DFT results

Q: What does hybrid DFT (HSE06) give for Mn_{Nb} in ferroelectric NbLiO₃ in R3c (remark: a further charge may be stable; this method missed its lab check)?
A: The highest stable charge state is 2 e.

Task: estimate the BEEF-vdW on rev-vdW-DF2 geometries result for an ordered monolayer of the carboxylic acid C5H10O2 (R-COOH → RCOO* + ½ H2, R = butyl) on bare Pd(111) (remark: not checked against measurements; r2SCAN+rVV10's magnetism here may be an artefact; a small difference, which magnifies errors).
Answer: ΔE_rxn per additional molecule for a coverage change from 3.81 to 4.36 nm⁻² (exothermic if negative) -0.7 eV and ΔE_rxn per additional molecule for a coverage change from 4.36 to 5.09 nm⁻² (exothermic if negative) 0.2 eV

Task: estimate the HISS result for an As dangling bond backed by one each of As, Ga and In, with a SH group added, near the interface of Al₂O₃ on As-terminated In₀.₅Ga₀.₅As(001) (1.3 Å into the In0.5Ga0.5As from interface 2, the lower As-terminated (001) face of In0.5Ga0.5As against Al2O3) (remark: one site in one model; the site was built around H, so may be tight; a lower structure may be missing; the passivant doesn't stay bonded at the defect; the defect moves or rebonds away from this site; its depth differs with its charge; not checked against measurements).
Answer: binding energy of SH at the defect relative to a free SH radical (positive if bound), same charge -1 before and after 1.27 eV and SH removal energy to a free SH radical with E_F at the In₀.₅Ga₀.₅As conduction-band minimum 1.41 eV

Task: estimate the RPBE//rev-vdW-DF2 result for the reaction Ta(NH)I4* → Ta(NH)I3* + I* on N-terminated ε-TaN(10-11) (remark: this method puts whole depositions too far uphill; a pose with a barely broken bond is lower).
Answer: reaction energy for separately adsorbed reactants and products -0.65 eV

Q: What does transition-state theory on HSE06-D3(BJ)//r²SCAN+rVV10 give for the etch step (*Si)3SiBr + MeOH(g) → (*Si)3Si(OCH3) + HBr(g) (MeOH replacing Br) on slab of Si(111) whose top-layer atoms are each capped with one Br (1.15 nm² cell) (remark: r2SCAN+rVV10 missed its lab check on barriers)?
A: The common logarithm of the rate in s⁻¹ per empty site for crossing the barrier from the gas at 1 Torr and 25 °C is -41.0, the common logarithm of the rate in s⁻¹ per empty site for crossing the barrier from the gas at 1 Torr and 250 °C is -23.5, the common logarithm of the rate in s⁻¹ per empty site for crossing the barrier from the gas at 1 Torr and 600 °C is -14.1, the log₁₀[k(25 °C)/s⁻¹] for reaction from the adsorbed complex is -34.6 and the log₁₀[k(250 °C)/s⁻¹] for reaction from the adsorbed complex is -15.9.

Task: estimate the harmonic transition-state theory on optB88-vdW//rev-vdW-DF2 result for the reaction MoHCp2Cl* → MoCp2Cl* + H* on Mo(110) (remark: the same calculation in rev-vdW-DF2 missed its lab check on barriers; an adsorbate's ring lies on the surface, and has nearly left its metal).
Answer: log10 of the forward rate coefficient in s⁻¹ at 200 °C 11.2, log10 of the forward rate coefficient in s⁻¹ at 300 °C 11.5, log10 of the forward rate coefficient in s⁻¹ at 400 °C 11.8 and log10 of the reverse rate coefficient in s⁻¹ per surface site at 300 °C, for unit coverages of the reacting species 11.7

Task: estimate the r²SCAN+rVV10 result for a shorted thin-film capacitor of wurtzite-structured Zn₀.₆₇Mg₀.₃₃O(0001) with Hf-terminated HfN(111) as top and bottom electrodes (8 cation planes thick, ordered alloy with zigzag chains of the rarer cation, rock-salt HfN strained to fit the film, single domain, planes counted from the interface that the polarization points away from) (remark: not checked against measurements; an interface reacted).
Answer: PDOS of cation plane 7 at the Fermi level 0.019 per eV per cation and PDOS of cation plane 8 at the Fermi level 0.061 per eV per cation

Q: What does rev-vdW-DF2 give for H₂ on Ir(111) with 7.8 preadsorbed Cl atoms per nm² (1.03 nm² cell) (remark: this method missed its lab check on clean surfaces; the search may have missed a lower arrangement of the layer)?
A: The ΔE_ads (negative for stable adsorption) is -0.21 eV.

Q: What does DFT (r2SCAN) give for an O atom (bonded to 2 Ga and 1 Zn; 2.02 Å from the defect) at interstitial H (charge -1; as a hydroxyl; nearest metals Ga at 2.4 Å, Ga at 2.5 Å, Ga at 2.5 Å, Ga at 2.7 Å and Ga at 2.9 Å) in Ga-Zn-O in the amorphous phase (Ga:Zn at. ratio 5:1) (remark: not checked against measurements; a learned potential made the glass; metals trap two of the electrons; includes a lasting rearrangement of the glass; without the cell's charged background, about 0.2 eV higher per unit of positive charge; with the core hole its sign may differ)?
A: The initial-state O 1s core-level shift (CLS) from the mean O binding energy in the defect-free film is 0.41 eV and the change in the atom's initial-state O 1s binding energy on introducing the defect is 0.12 eV.

Task: estimate the rev-vdW-DF2 result for Al/Ru-terminated RuAl(110) with adsorbed CH₂CCHC(CH)O (remark: this method missed its lab check).
Answer: formation energy w.r.t. CH₄(g) + H₂O(g) + H₂(g) 5.17 eV

Task: estimate the transition-state theory on HSE06-D3(BJ)//r²SCAN+rVV10 result for the reaction O-GaEt2* + H2O → O-GaEt(OH)* + C2H6 (co-reactant's ligand exchange; following O-H* + GaEt3 → O-GaEt2* + C2H6; the grafted Ga is bonded to one O and one OH of the surface) on bixbyite In₂O₃(111) ALD starting surface with 3.4 bridging hydroxyls (OH) per nm² (1.78 nm² cell) (remark: r2SCAN+rVV10 missed its lab check on barriers; a higher saddle may lie on the way; the barrier may be largely the molecule's release from another site).
Answer: lg(k/s⁻¹), adsorbed state → TS, at 400 °C 3.8

Task: estimate the PBEsol on HSE06 geometries result for the Ca_{Ga}-Liᵢ associate in wurtzite GaN in P6₃mc (charge +1, spin 1/2, about Cs symmetry, nucleus: Ga with 4 N at 1.93 to 1.95 Å, 3.27 Å from the atom with the most spin).
Answer: ⁶⁹Ga quadrupole coupling constant -3.25 MHz and integrated spin magnetization in the atom's Voronoi volume -0.001 electrons

Task: estimate the PW6B95-D3(BJ)//ωB97X-D3(BJ) (ωB97X-V for some structures) result for the gas-phase ligand exchange Ru(acac)2(CO)2 + AlH3 → RuH(acac)(CO)2 + AlH2(acac) (acac: acetylacetonate) (remark: not checked against measurements; one step's saddle wasn't found in DFT).
Answer: TS enthalpy at 298 K relative to separated reactants (singlet pathway, step 1 of 2) -52.4 kJ mol⁻¹

Task: estimate the hybrid DFT (HSE06) result for the B_{C}-B_{Si} associate in 3C-SiC in F-43m (3C polytype, charge -1, spin 1/2, about C3v symmetry, nucleus: C with 4 Si at 1.88 to 1.90 Å, 6.09 Å from the atom with the most spin, mean of 3 alike).
Answer: isotropic HFCC for ¹³C 6.08 MHz, dipolar ¹³C hyperfine coupling constant T (A∥ = a_iso + 2T) 1.21 MHz, integrated spin magnetization in the atom's Voronoi volume 0.011 electrons, s contribution to the site's PAW-sphere spin magnetisation 0.001 electrons and l = 1 component of the spin population in the atom's PAW sphere 0.006 electrons

Task: estimate the DFT (r2SCAN) result for an O atom (bonded to 2 In and 2 Zn; 3.99 Å from the defect) at an O vacancy (charge +2; the missing O was bonded to 3 In and 1 Zn; nearest metals Zn at 2.1 Å, In at 2.4 Å, In at 2.5 Å, In at 2.6 Å and In at 3.1 Å) in In-Zn-O in the amorphous phase (In:Zn at. ratio 5:1) (remark: not checked against measurements; a learned potential made the glass; without the cell's charged background, about 0.2 eV higher per unit of positive charge; with the core hole its sign may differ).
Answer: initial-state O 1s core-level shift (CLS) from the mean O binding energy in the defect-free film -0.33 eV and change in the atom's initial-state O 1s binding energy on introducing the defect -0.03 eV

Task: estimate the DFT (r2SCAN) result for Al on Sn's site in Zn2SnO4 in P4122.
Answer: number of unpaired electrons (q = +1) 0.0, number of unpaired electrons (q = 0) 1, number of unpaired electrons (q = -1) 0.0 and m_loc(Al), q = 0, PAW-sphere projection 0.00 μ_B

Task: estimate the hybrid DFT (HSE06) result for a regular Hf-O bond near the interface of HfO2/nitrided SiO2 on Si(001) (1.1 Å into the amorphous SiO2 from interface 2, the first interface of SiO2 with HfO2, total charge 0, reaction: Hf-O + HF → Hf-F + H-O) (remark: one path at one site in one model; may include a change elsewhere in the stack; not checked against measurements).
Answer: energy change of the reaction (products minus reactants) 1.78 eV

Q: What does DFT (r2SCAN) give for rhombohedral GeTe in R3m (polar rhombohedral structure, in biaxial tension in (10-10), equal strains in the plane, free along its normal) (remark: on a k-mesh that may miss the band edges; past the first instability in r2SCAN)?
A: The calculated bandgap under a biaxial strain of 6% is 0.14 eV, the calculated bandgap under a biaxial strain of 8% is 0.00 eV, the calculated bandgap under a biaxial strain of 10% is 0.00 eV, the calculated bandgap under a biaxial strain of 12% is 0.00 eV, the calculated bandgap under a biaxial strain of 14% is 0.00 eV and the calculated bandgap under a biaxial strain of 16% is 0.00 eV.

Task: estimate the hybrid DFT (HSE06) result for the N_{O}-Y_{Hf} associate in monoclinic HfO₂ in P2₁/c (charge +3, spin 1/2, on the O site with 3 Hf at a mean 2.08 Å, about C1 symmetry, nucleus: Y with 6 O at 2.11 to 2.30 Å and 1 N at 2.95 Å, part of the defect, 2.95 Å from the atom with the most spin) (remark: the isotropic part lacks core polarization).
Answer: ⁸⁹Y Fermi contact coupling a_iso 0.82 MHz and anisotropic ⁸⁹Y hyperfine parameter b (A∥ = a + 2b) -0.12 MHz

Task: estimate the DD-RSH-CAM result for Pt on Sr's site in cubic SrTiO3 in Pm-3m (remark: this charge state isn't settled).
Answer: shortest Pt–O bond length, q = 0 2.01 Å and Pt displacement from the ideal lattice site, charge state 0 1.59 Å

Q: What does DFT (LDA) give for wurtzite Al₀.₆₇Sc₀.₃₃N with 2.08% of the anions replaced by As (stress-free, one quasi-random Al32Sc16N47As cell, uniform polarization reversal through the layered hexagonal structure) (remark: the same calculation in r2SCAN+rVV10 missed its lab check; real films switch at far lower fields)?
A: The E_c,int from the path's maximum slope, forward direction is 11.1 MV/cm and the backward intrinsic coercive field (maximum-slope estimate from the switching path) is 10.4 MV/cm.

Task: estimate the RPBE ΔSCF on r²SCAN+rVV10 geometries result for a Cl atom (in Cl3W; bonded to W) of reacted WCl6 (split into Cl3W (on Si and Ti) and 3 × Cl (on Ti)) on bare C54-phase TiSi₂(001) (coverage 0.64 per nm²) (remark: not checked against measurements; the thin slab distorts; the surface is metastable, as it has a lower form; other products may be lower; a charge-transfer final state, so the main line may lie higher).
Answer: ΔBE(Cl 2p3/2) vs. Cl bonded to W in WCl₆(g) (adsorbate-free surface work function Φ added) -4.09 eV

Task: estimate the DFT (LDA) result for wurtzite Zn0.67Mg0.33O with Ti on 4.17% of the cation sites and compensating vacancies on 4.17% of the cation sites (stress-free, one quasi-random Zn28Mg16Ti2O48 cell, single domain) (remark: not checked against measurements).
Answer: stiffness matrix element C11 190 GPa, stiffness matrix element C12 118 GPa, stiffness matrix element C13 100 GPa, stiffness matrix element C33 126 GPa and stiffness matrix element C44 43 GPa

Task: estimate the transition-state theory with Eckart tunneling on r²SCAN-D4//ωB97X-D3(BJ) result for the gas-phase abstraction Cu(P(CH3)3)(acac) + H → Cu(CH3C(O)CHC(CH2)O)(P(CH3)3) + H2 (acac: acetylacetonate) (remark: not checked against measurements).
Answer: log10(k_∞/cm³ molecule⁻¹ s⁻¹) at 100 °C -10.9, log10(k_∞/cm³ molecule⁻¹ s⁻¹) at 200 °C -10.8, log10(k_∞/cm³ molecule⁻¹ s⁻¹) at 300 °C -10.7 and log10(k_∞/cm³ molecule⁻¹ s⁻¹) at 400 °C -10.7

Q: What does HISS give for near-interface H interstitial in the o-HfO₂(100)/a-SiO₂ stack (0.9 Å into the amorphous SiO2 from interface 1, bonded to 1 O at charge +1, bonded to 1 Si at charge -1) (remark: one site in one model; shallow levels aren't counted)?
A: The thermodynamically stable charge state at E_F = E_VBM of orthorhombic HfO₂ is 1 e and the preferred charge state with E_F at the bottom of the conduction band of orthorhombic HfO₂ is -1 e.

Q: What does hybrid DFT (HSE06) give for Zr_{Ga} in ZB GaAs (net spin 0 μB at charge +1 and 1 μB at charge 0) (remark: such barriers missed their lab check, and real ones can be far lower)?
A: The height of the crossing point above the initial-state minimum in the configuration coordinate diagram, electron capture at q = +1 is 0.16 eV and the non-radiative electron-capture barrier by Marcus theory, starting from charge state +1 is 0.15 eV.

Q: What does r²SCAN+rVV10 give for RuCp2 adsorbed on zinc-blende ZnS(110), with one H2S for each top Zn, a third of them split into SH and H (coverage 0.82 per nm², intact) (remark: the surface is metastable, as it has a lower form)?
A: The closest-contact distance between adsorbate Ru and surface H atoms not bonded to each other is 2.71 Å and the largest change in ruthenium-carbon bond length on adsorption is 0.018 Å.

Q: What does r²SCAN+rVV10 give for polar o-Hf₀.₅Zr₀.₅O₂ with 12.5% of the cations replaced by Ti ((001) film at +2% biaxial strain, one quasi-random Hf14Zr14Ti4O64 cell, uniform polarization reversal with oxygen crossing the cation planes, through Pbcm)?
A: The V_TS per cation is 32.88 Å3 and the calculated band gap E_g (at the transition state) is 3.1 eV.

Task: estimate the DFT (PBEsol) result for polar orthorhombic (Pca21) HfO2 with Y on 6.25% of the cation sites and Ta on 6.25% of the cation sites ((001) film at +2% biaxial strain, one quasi-random Hf28Y2Ta2O64 cell, uniform polarization reversal with oxygen crossing the cation planes, through Pbcm) (remark: not checked against measurements).
Answer: ferroelectric switching energy barrier 167.5 meV per formula unit, end-point energy difference of the switching path (final minus initial) at fixed dopant arrangement 0.1 meV per formula unit and ½ΔP on switching, c-axis component 70.7 μC cm⁻²

Q: What does HISS give for an N-Ga3 dangling bond near the polar GaN/SiO₂ interfaces (0.9 Å into the GaN from interface 2, the N face, (000-1), of GaN against SiO2, total charge 0, reaction: N-H + H′2 → N-H′ + HH′) (remark: one path at one site in one model; an end point may not be fully relaxed; not checked against measurements)?
A: The forward reaction barrier is 2.59 eV, the activation energy for the reverse reaction, E_a,r is 2.59 eV and the energy change of the reaction (products minus reactants) is 0.00 eV.

Q: What does ωB97X-D3(BJ) give for the gas-phase reaction WCl5 + cyclo[OSiH2OSiH2OSiH2OSiH2] → W(OSiH2OSiH2OSiH2OSiH2Cl)Cl4 (second reactant: a molecular model of a siloxane ring of four Si; surface modeled: silica)?
A: The distance between the W and Cl atoms of the reacting bond in the first reactant is 2.30 Å, the W-Cl Mayer BO (reacting bond, reactant 1) is 1.10, the Hirshfeld charge of W in the first reactant is 0.51 e, the length of the reacting Si–O bond in the second reactant is 1.63 Å, the Mayer bond index for the Si-O bond that reacts in the second reactant is 1.12 and the Hirshfeld charge of the reacting Si atom in the second reactant is 0.5 e.

Q: What does LAK with a full core hole on r²SCAN geometries give for an O atom (neighbours Ga at 1.88 Å (which has 5 O), Ga at 1.89 Å (4 O), Zn at 1.95 Å (5 O), Zn at 2.47 Å (5 O)) in amorphous Ga-Zn oxide (Ga:Zn = 1:1) (defect-free, quenched sample 7, 1 eV broadening, energy scale calibrated to ZnO's measured peak) (remark: not checked against measurements; a learned potential made the glass)?
A: The O K-edge σ_abs at peak 1 of 3 is 1.04 Mb, the O K-edge absorption cross section at the 2nd of 3 peaks is 0.62 Mb and the σ_peak (O K-edge XAS, peak 3 of 3) is 0.81 Mb.